Computed values

According to WC, Cs$_3$Rb$_5$Te$_4$ (space group Pm, monoclinic) (remark: doubtful: it includes the strain energy of another functional's geometry) has an energy of mixing from Cs2Te and Rb2Te in the Pnma structure of 9.435 meV/atom.